First-principles data

## dried amorphous SiO2 surface exposing strained Si sites (free OH density 1.4 nm⁻²), reaction HfCl4 → HfCl3* + Cl* (opening one of the surface's Si-O bonds), simulation cell cross-section 1.45 nm²
r²SCAN+rVV10 results
remark: one patch of a glass that a learned potential made; the slab has a lower form
bond distance of the new Hf-O bond in the final state: 1.90 Å
bond distance of the new Cl-Si bond in the final state: 2.03 Å